Computed values

Task: estimate the RPBE//rev-vdW-DF2 result for the surface reaction SiBr2(CH3)2_ads → SiBr2CH3_ads + CH3_ads over Mo(110) (remark: the path may rise further; only an estimate, as no saddle converged; further bonds break past the saddle; the reactant is unbound in this method, so this means little; the top lies below the separated reactants or products).
Answer: barrier height from the adsorbed reactant to the transition state 0.26 eV